DFT results

Formula  Symmetry  Theory  Enthalpy of formation [eV/atom]
CdSnF4  R-3m  LDA  -2.29
Rb₂BrI  P4/mmm  PBE  -1.73